Computed values

| Crystal | Symmetry | System | Functional | Remark | Result |
|---|---|---|---|---|---|
| PtNi₂Cu₃ | #187 | - | PBEsol | - | N(E) within ~0.2 eV of EF 0.784 states/eV per atom; arithmetic mean of the Voigt and Reuss shear moduli 79.12 GPa; Hill Young's modulus EH 210.5 GPa; C11 358.8 GPa; C12 164.4 GPa; C13 119.7 GPa |
| PdAuIn₂ | #225 | (110) face, 11.7 Å film | r2SCAN+rVV10 | doubtful | N(E) within ~0.2 eV of EF 0.290 states/eV per atom |
| Hf₃Si | #221 | (111) face, 9.7 Å film | GAM | - | N(E) within ~0.2 eV of EF 1.064 states/eV per atom |
| Mg8In3 | C2/m | (110) surface, 8.1 Å film | r2SCAN | - | N(E) within ~0.2 eV of EF 0.433 states/eV per atom |
| Au₅AgZn₄ | #123 | (110) face, 4.3 Å film | PBEsol | - | N(E) within ~0.2 eV of EF 0.341 states/eV per atom |
| SrPtAuSn₂ | - | (100)-oriented film, about 9 Å thick (on the ordered crystal's own axes), with Pb for the outermost Sn | WC | doubtful | N(E) within ~0.2 eV of EF 0.484 states/eV per atom |
| Pd2AgSb | Fm-3m | (110) surface, 4.6 Å film | mBEEF | - | N(E) within ~0.2 eV of EF 0.458 states/eV per atom |
| ZrNiSi2 | Cmcm | - | LDA | - | N(E) within ~0.2 eV of EF 0.203 states/eV per atom |
| LaFe₂PN | #63 | (100) face, 7.5 Å film | AM05 | - | N(E) within ~0.2 eV of EF 0.953 states/eV per atom |
| CaLaPd₄Ge₂ | #187 | (112̄0) face, 10.9 Å film | r2SCAN | - | N(E) within ~0.2 eV of EF 0.607 states/eV per atom |
| MnCo₅ | #123 | (110) face, 6.9 Å film | PBEsol | doubtful | N(E) within ~0.2 eV of EF 1.415 states/eV per atom |
| Al₂VO₅ | #63 | (001) face, 14.3 Å film | PBEsol | - | N(E) within ~0.2 eV of EF 0.220 states/eV per atom; spin polarization around the Fermi energy 100 %; maximum local spin moment 0.982 μ_B |
| NiAs-type TiS | - | (112̄0) face, 4.8 Å film | r2SCAN | - | N(E) within ~0.2 eV of EF 0.874 states/eV per atom |
| Ti₆Co₇ | #166 | (101̄1) face, 12.1 Å film | PBEsol | - | N(E) within ~0.2 eV of EF 1.394 states/eV per atom; spin polarization around the Fermi energy -5.75 % |
| PtAg5 | - | (10-10) film, about 13 Å thick ({11-20} on the underlying hexagonal axes), with Hg for the outermost Ag | HISS | - | N(E) within ~0.2 eV of EF 0.234 states/eV per atom |
| Pd₄Au₅ | #139 | - | HSE03 | - | N(E) within ~0.2 eV of EF 0.314 states/eV per atom |
| PtPd8Sn2 | - | (001) film, about 12 Å thick (on the ordered crystal's own axes), with Au for the outermost Pd | r2SCAN | doubtful | N(E) within ~0.2 eV of EF 0.556 states/eV per atom |
| Ta₂Pd | #129 | - | rVV10 | - | N(E) within ~0.2 eV of EF 0.856 states/eV per atom; arithmetic mean of the Voigt and Reuss shear moduli 69.36 GPa; Hill Young's modulus EH 186.0 GPa; C11 255.5 GPa; C12 177.0 GPa; C13 160.6 GPa |
| Ti₄C₂SbP | #187 | - | r2SCAN+SOC | - | N(E) within ~0.2 eV of EF 0.481 states/eV per atom |
| Hf₃Nb₂C₃N₂ | - | (110)-oriented film, about 9 Å thick (on the ordered crystal's own axes), with B for the outermost C | PBEsol | - | N(E) within ~0.2 eV of EF 0.255 states/eV per atom |
| NbNi₂Si₂ | #139 | - | rMS-RPBEl | - | N(E) within ~0.2 eV of EF 0.554 states/eV per atom |
| Au2SnBi | Pmmn | (100) surface, 8.8 Å film | r2SCAN+SOC | doubtful | N(E) within ~0.2 eV of EF 0.475 states/eV per atom |
| Rb₄Hg₂O | #12 | - | PBEsol | doubtful | N(E) within ~0.2 eV of EF 0.300 states/eV per atom |
| TiPt₄ | - | (001)-oriented film, about 14 Å thick (on the ordered crystal's own axes), with Au for the outermost Pt | HSE06 | - | N(E) within ~0.2 eV of EF 0.579 states/eV per atom |
| Sc5Au4In | P4/mmm | (101) surface, 6.6 Å film | r2SCAN | - | N(E) within ~0.2 eV of EF 0.752 states/eV per atom |
| U2N2Te | I4/mmm | (101) surface, 3.7 Å film | r2SCAN | - | N(E) within ~0.2 eV of EF 0.289 states/eV per atom; spin polarization around the Fermi energy 100 %; maximum local spin moment 1.548 μ_B |
| Mg₂RhSi | #194 | (112̄0) face, 10.4 Å film | r2SCAN+rVV10 | - | N(E) within ~0.2 eV of EF 0.374 states/eV per atom |
| Pd₆Cu₂Ge | #189 | - | r2SCAN+D3(BJ)+SOC | - | N(E) within ~0.2 eV of EF 0.429 states/eV per atom |
| Ti₅Au₂Al | #139 | - | PBEsol | - | N(E) within ~0.2 eV of EF 0.966 states/eV per atom; arithmetic mean of the Voigt and Reuss shear moduli 60.44 GPa; Hill Young's modulus EH 157.6 GPa; C11 188.0 GPa; C12 99.20 GPa; C13 111.5 GPa |
| GdCuCd | #189 | (101̄0) face, 19.2 Å film | r2SCAN | - | N(E) within ~0.2 eV of EF 0.743 states/eV per atom; spin polarization around the Fermi energy 27.53 %; maximum local spin moment 7.436 μ_B |
| CoSn₄ | #142 | (001) face, 17.3 Å film | r2SCAN | doubtful | N(E) within ~0.2 eV of EF 0.519 states/eV per atom |
| Ag₃Sn | - | (0001)-oriented film, about 7 Å thick, with In for the outermost Sn | LDA | doubtful | N(E) within ~0.2 eV of EF 0.501 states/eV per atom |